First-principles data

[DFT (r2SCAN)] tetragonal Au6MgY2 (I4/mmm), (112)-oriented surface: work function φ = 3.6 eV
[DFT (r2SCAN)] Bi3O3S (R-3), (10-14) surface: γ_surf = 0.2 J/m²